trigonal NiCo₂Si₆ (space group P-3m1, No. 164), pressure: 4 GPa
functional: PBEsol
atomic volume: 12 Å³/atom

orthorhombic Al₉VTa₂ (space group Fmmm, No. 69)
functional: PBEsol
density of states N(E) averaged over approximately E_F ± 0.4 eV: 0.241 states/eV per atom